| formula | space group | functional | formation energy [eV per atom] |
|---|---|---|---|
| tetragonal Sr5La | #123 | r²SCAN-L | 0.07 |